{"formula": "the reaction chd* → cyclo[CH2CHCHCHCHCH]* + H* on Rh(111) precovered with 3.0 PF3 per nm²", "case": "1.01 nm² cell, chd: 1,3-cyclohexadiene", "xc": "rev-vdW-DF2", "remark": "the saddle is mainly another motion than the bond's breaking", "C-H distance in the transition state (breaking bond) [Å]": 1.13, "magnitude of the transition state's imaginary frequency (rigid slab) [cm-1]": 167, "net Bader charge on the adsorbate in the transition state [e]": 0.08, "zero-point correction to the forward barrier [eV]": -0.03}